Computed values

1. Co3Ga (Pmmn), (001) surface, ending in CoGa over 2 Co: DFT (r2SCAN) outward relaxation of surface Co atoms relative to the slab center -0.21 Å, outward relaxation of surface Ga atoms relative to the slab center 0.09 Å
2. B-Ta$_{2}$O$_{5}$, As$_\text{Ta}$ defect: hybrid DFT (HSE06) (2+/+) charge transition level above the VBM 0.56 eV, (2+/+) charge transition level below the CBM 4.14 eV, (+/0) charge transition level above the VBM 0.86 eV, donor ionization energy (+/0) 3.84 eV, (0/2-) charge transition level above the VBM 3.03 eV, (0/2-) charge transition level below the CBM 1.68 eV
3. alpha-Gd$_{2}$NCl$_{3}$, (010) slab, top layer 0.5 Cl (out of NCl), then Gd, Cl, NCl$_{0.5}$ (out of NCl) and Cl: DFT (r2SCAN) empty surface state depth below E$_{C}$ 0.11 eV, half the trace of the surface stress tensor (tensile positive) 0.3 N/m
4. Sr$_{3}$Se$_{2}$S (Immm, no. 71), (103) slab, top layer Sr$_{3}$Se$_{2}$S, then Sr$_{3}$Se$_{2}$S: r²SCAN+rVV10 specific surface energy 0.53 J m⁻²